{"compound": "AuPdTi", "space_group": "I4mm", "method": "DFT-PBEsol", "DOS within ~0.2 eV of EF [states/eV per atom]": 0.511, "mean magnitude of the group velocity on the Fermi surface [10⁵ m/s]": 3.678, "G_VRH [GPa]": 53.72, "isotropic Young's modulus in the Voigt–Reuss–Hill (VRH) scheme [GPa]": 147.0, "C11 [GPa]": 211.8, "C12 [GPa]": 193.0}
{"compound": "CuLa2Zn", "space_group": "Amm2", "method": "DFT-HSE06", "mean atomic volume [A^3/atom]": 26.6}
{"compound": "Mg2ScSn", "space_group": "P4/mmm", "system": "under 6 GPa", "method": "DFT-HSE06", "remark": "without LO-TO splitting", "highest Γ-point phonon frequency [1/cm]": 310}
{"compound": "SrYO4", "space_group": "Cm", "method": "MACE-MPA-0 (machine-learned potential)", "formation enthalpy [eV atom⁻¹]": -2.53}
{"compound": "keutschite (AgAsCu2S4)", "method": "HISS", "mean atomic volume [A^3/atom]": 19.6}
{"compound": "Cd3SnZn2", "space_group": "P4/mmm", "method": "DFT-HSE06", "formation enthalpy [eV atom⁻¹]": 0.09}
{"compound": "O5Ta2", "space_group": "Cmmm", "method": "DFT-HSE06", "theoretical bandgap [eV]": 3.57, "lab value": "O5Ta2 (orthorhombic): band gap = 4.1 eV"}
{"compound": "AlHO3Sr2", "space_group": "I4mm", "system": "under biaxial strain of +3% in the (110) plane, other dimensions fixed", "method": "SevenNet-0 (machine-learned potential)", "strain energy Es [meV/atom]": 14.55, "average of the two in-plane principal stresses (tension taken as positive) [GPa]": 5.401}
{"compound": "InSbSe3", "space_group": "Cmc21", "method": "r²SCAN+D3(BJ)", "longest Se bond length in the first coordination shell [Å]": 3.067}
{"compound": "AuMgP", "space_group": "P4/nmm", "method": "PET-MAD-S 1.6 (machine-learned potential)", "remark": "without LO-TO splitting", "highest Γ-point phonon frequency [1/cm]": 364}
{"compound": "Br2Cl2GeNa2", "space_group": "Cmmm", "method": "DFT (LDA)", "formation enthalpy [eV atom⁻¹]": -1.48}
{"compound": "In2Al3AsP4", "space_group": "R3m", "method": "r²SCAN+SOC", "theoretical lowest direct bandgap [eV]": 2.052}
{"compound": "Li3NbO4", "space_group": "I4/mmm", "system": "(110) in-plane biaxial strain of -0.75%", "method": "vdW-DF2", "theoretical bandgap [eV]": 1.07}
{"compound": "TiTa4", "space_group": "R-3m", "system": "-3.6% biaxial strain in the (0001) plane, other dimensions held", "method": "DFT-r2SCAN", "lowest optical phonon frequency at Γ (imaginary shown as negative) [1/cm]": 104.9}
{"compound": "As3Au4Ba2Ca2P", "space_group": "Cm", "system": "under 3 GPa", "method": "DFT-PBEsol", "remark": "without LO-TO splitting", "highest Γ-point phonon frequency [1/cm]": 288}
{"compound": "Mg2Y3Sc", "space_group": "P4/mmm", "system": "-1.5% uniaxial strain along [100]", "method": "DFT-HSE06", "mean atomic volume [A^3/atom]": 28.4}
{"compound": "AsBeK", "space_group": "P-6m2", "method": "MACE-MPA-0 (machine-learned potential)", "formation enthalpy [eV atom⁻¹]": -0.40}
{"compound": "C2NVZr2", "space_group": "P-3m1", "method": "MS2", "DOS within ~0.2 eV of EF [states/eV per atom]": 0.219}
{"compound": "I6VZr", "space_group": "P-31m", "system": "under 4 GPa", "method": "rVV10", "remark": "not the ground state; without LO-TO splitting", "highest Γ-point phonon frequency [1/cm]": 231}
{"compound": "Ca2NiPtGa", "space_group": "Imm2", "system": "at 6 GPa", "method": "PBEsol+DMFT", "theoretical bandgap [eV]": 0.00}
{"compound": "NiSiZn", "space_group": "Pmmm", "system": "lattice parameters set to NiZnGa values", "method": "AM05", "magnetic moment per atom [μ_B/atom]": 0.00}
{"compound": "Cs2K2Cd2Te3Se", "space_group": "C2", "method": "DFT-r2SCAN", "crystallographic density Dx [g/cm³]": 4.290, "nearest-neighbor distance averaged over all atoms [Å]": 3.205, "cell parameter a [Å]": 7.099, "unit-cell parameter b [Å]": 15.84, "c lattice constant [Å]": 7.098, "conventional-cell β [degrees]": 92.10}
{"compound": "Ni3Si", "space_group": "I4/mmm", "method": "DFT-r2SCAN", "crystallographic density Dx [g/cm³]": 8.117, "nearest-neighbor distance averaged over all atoms [Å]": 2.429, "cell parameter a [Å]": 3.548, "c lattice constant [Å]": 6.637, "mean bond length between the Si site and its 12 nearest neighbours [Å]": 2.455, "lab value": "Ni3Si (Pm-3m): density = 7.91 g/cm³ (X-ray)"}
{"compound": "Ga2P2Sr", "space_group": "P63/mmc", "system": "lattice parameters set to SrAl2P2 values", "method": "r²SCANh", "theoretical bandgap [eV]": 0.89}
{"compound": "Nb3CrC4", "space_group": "Pm-3m", "system": "+1% biaxial strain in the (001) plane", "method": "LAK", "DOS within ~0.2 eV of EF [states/eV per atom]": 0.287, "spin polarization near the Fermi level [%]": -1.82, "maximum site-projected spin moment [μ_B]": 2.555}
{"compound": "Hf2KO6Sc", "space_group": "Imm2", "method": "AM05", "direction-averaged hole mass mh (harmonic mean) [mₑ]": 1.144}
{"compound": "CuHfSc", "space_group": "I4mm", "system": "lattice parameters set to HfTiCu values", "method": "DFT-HSE06", "DOS within ~0.2 eV of EF [states/eV per atom]": 0.882, "mean magnitude of the group velocity on the Fermi surface [10⁵ m/s]": 2.867}
{"compound": "Br4LiNi", "space_group": "I-4", "method": "DD-RSH-CAM", "magnetic moment per atom [μ_B/atom]": 0.00}
{"compound": "Se6SnZr2", "space_group": "P-3m1", "method": "r²SCAN+D3(BJ)", "formation enthalpy [eV atom⁻¹]": -1.20}
{"compound": "Ag2Se2Sr", "space_group": "P-3m1", "method": "DFT-PBEsol", "direction-averaged hole mass mh (harmonic mean) [mₑ]": 0.167, "G_VRH [GPa]": 17.25, "isotropic Young's modulus in the Voigt–Reuss–Hill (VRH) scheme [GPa]": 47.01, "C11 [GPa]": 91.88, "C12 [GPa]": 42.85}
{"compound": "N3WY", "space_group": "R3c", "system": "under 2.5 GPa", "method": "TM", "theoretical bandgap [eV]": 1.69}
{"compound": "In3AlNP3", "space_group": "Cm", "method": "DFT-PBEsol", "theoretical bandgap [eV]": 0.00}